According to DFT-PBEsol, VPtNi (Pmmm) has a K0 of 259 GPa. According to DFT-r2SCAN, orthorhombic CuO10Sn4Zn (Amm2, no. 38) has an average volume per atom of 13.1 Å3/atom. At the DFT (LDA) level, orthorhombic B3InN4 (Imm2, no. 44) (pressurized to 3 GPa) shows an average volume per atom of 10.0 Å3/atom. According to DFT (LDA), cubic perovskite caesium magnesium fluoride (fixed RbMgF3 cell) has a direction-averaged hole mass mh (harmonic mean) of 1.120 m₀.